Calculated properties

OH-terminated α-cristobalite SiO2(101) bearing 4.9 single Si–OH groups per square nanometer, C atom (in C8H23OSb2Si2; bonded to 3 H and C) of the adsorbed product of the step O-Sb(OEt)2* + Sb(SiMe3)3 → O-Sb(OEt)(Sb(SiMe3)2)* + SiMe3(OEt) (earlier: Sb(OEt)3 binds at O-H and loses OEt as EtOH), at a coverage of 0.61/nm²
functional: r²SCAN on r²SCAN+rVV10 geometries
remark: the product may have lower forms
net Bader charge of the carbon atom in the ground state: 0.00 e

OH-terminated anatase TiO2(001) (4.7 terminal OH nm⁻²), C atom (in C12H21O2Ti; bonded to 3 H and O; one of 2 alike) of the adsorbed product of the step O-H* + Ti(C5Me5)(OMe)3 → O-Ti(C5Me5)(OMe)2* + MeOH, at a coverage of 0.78/nm²
functional: r²SCAN on r²SCAN+rVV10 geometries
remark: the real surface's full reconstruction is left out; the product may have lower forms
net Bader charge of the carbon atom in the ground state: 0.53 e
Bader charge of C with the core hole (hole charge included): -0.54 e
core-hole-induced increase in the adsorbate's Bader electron count (overestimates CT): 0.11
highest minus lowest initial-state C 1s core-level shift (CLS) among like atoms: 0.17 eV

HfO2(-111) (monoclinic, hydroxylated, 2.3 terminal OH nm⁻² + 2.3 bridging OH nm⁻²), C atom (bonded to 2 H, N and C) of intact adsorbed HNEtMe, at a coverage of 0.76/nm²
functional: r²SCAN on r²SCAN+rVV10 geometries
net Bader charge of the carbon atom in the ground state: 0.41 e
Bader charge of C with the core hole (hole charge included): -0.74 e
core-hole-induced increase in the adsorbate's Bader electron count (overestimates CT): 0.12

bare β-Si3N4(10-10), C atom (in C5H7O2; bonded to 3 H and C; one of 2 alike) of reacted acetylacetone (enol) (split into C5H7O2 (on Si) and H (on N)), coverage 0.76 per nm²
functional: r²SCAN on r²SCAN+rVV10 geometries
remark: other products may be lower
net Bader charge of the carbon atom in the ground state: -0.01 e
highest minus lowest initial-state C 1s core-level shift (CLS) among like atoms: 0.24 eV

4H-carborundum in No. 186, Pt_i center, 4H structure, net charge +2
functional: r2SCAN
Bader atomic charge at a single C site (distance to defect centre: 1.8 Å): -1.39 e
⟨q_Bader⟩ over 2 C atoms at 2.1 Å from the defect centre: -2.45 e
⟨q_Bader⟩ over 2 Si atoms at 2.2 Å from the defect centre: 2.62 e
Bader charge on a single Si atom at 2.5 Å from the defect centre, the lower of 2 distinct values there: 2.69 e
Bader charge of one Si atom 2.5 Å from the defect center (higher value of the 2 types at that distance): 2.75 e
⟨q_Bader⟩ over 2 Si atoms at 2.8 Å from the defect centre: 2.72 e

bare β-Ga2O3(010), C atom (in CH3; bonded to 3 H, and to Ga of the surface) of reacted GaMe3 (split into C2H6Ga (on O) and CH3 (on Ga)), coverage 0.73 per nm²
functional: r²SCAN on r²SCAN+rVV10 geometries
remark: the surface is metastable, as it has a lower form; other products may be lower
net Bader charge of the carbon atom in the ground state: -0.46 e
Bader charge of C with the core hole (hole charge included): -1.25 e
core-hole-induced increase in the adsorbate's Bader electron count (overestimates CT): 0.39

Ru(0001) fully covered with fcc-site H, C atom (in C8H22N2Si; bonded to 3 C and N; C-C 1.52 to 1.53 Å, C-N 1.54 Å) of reacted SiH2(NHtBu)2 (turned into C8H23N2Si (with H from the slab, on Ru)), at a coverage of 0.63/nm²
functional: r²SCAN on r²SCAN+rVV10 geometries
remark: other products may be lower; the hole is probably overscreened in this small cell; a charge-transfer final state, so the main line may lie higher
Bader charge of C with the core hole (hole charge included): -0.74 e
core-hole-induced increase in the adsorbate's Bader electron count (overestimates CT): 0.47